DFT results

Mg2SiO4 (001) (Fddd), slab thickness = 13.5 Å
functional: rigid-ion Morse (force field)
γ_surf: 1.4 J/m^2

Pt4PdNi5 (P4/mmm)
functional: EAM (force field)
Voigt–Reuss–Hill shear modulus: 56.39 GPa
E_Hill: 154.7 GPa
single-crystal elastic constant C11: 286.1 GPa
single-crystal elastic constant C12: 140.3 GPa
single-crystal elastic constant C13: 182.2 GPa
single-crystal elastic constant C33: 228.3 GPa

RhPtPdSn (Pmmm), point defect Sn_Rh[0], 32-atom supercell
functional: GGA-PBEsol
electronic DOS in a window of about ±0.4 eV centered on the Fermi energy: 0.551 states/eV per atom

Ti6CO2 (Pnnm)
functional: GGA-PBEsol
lowest zone-center optical phonon frequency (negative if imaginary): 94.77 cm^-1

SrCaMg2Hg4Al4 (C2/m)
functional: PET-MAD-S 1.6 (machine-learned potential)
V/N: 22 Å³/atom

rock-salt indium monoarsenide (Fm-3m), bromine replacing arsenic, sublattice concentration 1/16
functional: r²SCAN+SOC
remark: doubtful: it includes the strain energy of another functional's geometry
substitutional energy: -1.7 eV

YFe4Sn6, (001) surface slab, thickness t ≈ 9 Å (ordered-cell indices), Pb substitution at the outermost Sn sites
functional: r²SCAN
electronic DOS in a window of about ±0.2 eV centered on the Fermi energy: 0.594 states/eV per atom
spin polarization near the Fermi level: -41.48 %
highest spin magnetic moment among all atomic sites: 2.620 Bohr magnetons

Sc3CoCu2 (P4/mmm)
functional: HSE
electronic DOS in a window of about ±0.2 eV centered on the Fermi energy: 0.542 states/eV per atom
spin polarization near the Fermi level: 11.23 %
highest spin magnetic moment among all atomic sites: 1.590 Bohr magnetons

Y4CoAg (C2/c), (100) surface, 12.2 Å film
functional: r²SCAN
remark: doubtful: it includes the strain energy of another functional's geometry
γ_surf: 1.1 J/m^2

Mg4In4Sn (001) (I4/mmm), slab thickness = 4.4 Å
functional: HSE
calculated bandgap energy: 0.0 eV

Mo3PtSe3STe4 (Cm)
functional: GGA-PBEsol
V/N: 22 Å³/atom

EuIrAl4Si2 (P4/mmm), point defect Sr_Eu, sublattice concentration 1/4
functional: GGA-PBEsol
substitutional energy: 0.5 eV